DFT results

Compound  Symmetry  Case  Method  Remark  Result
FeCo2Pt intermetallic  P4mm  -  DFT-PBEsol  -  density of states within about 0.4 eV of the Fermi level 1.030 states/eV per atom; spin polarisation near the Fermi level -46.76 %; largest spin moment on one atom 2.717 μB
RaFAt  P4/nmm  (101) surface plane, film 8.3 angstroms in thickness  r2SCAN+rVV10+SOC  doubtful: it includes the strain energy of another functional's geometry  surface energy 0.4 J/m2
Sc2ZnN (scandium zinc nitride)  Cmcm  (001) surface plane, film 8.8 angstroms in thickness  DFT-HSE06  -  work function 3.5 eV
Cu5Si  P-62m  (10-10) surface, 11.4 Å film  DFT-PBEsol  -  surface energy 1.8 J/m2